Calculated properties

According to PET-OMAD-S (machine-learned potential), CsKAg2Te2 in P-3m1 has a V/N of 33 Å3/atom.

At the PBEsol0 level, NaGdSe2 in R-3m (-0.8% biaxial strain in the (0001) plane) shows a theoretical band-gap energy of 2.8 eV.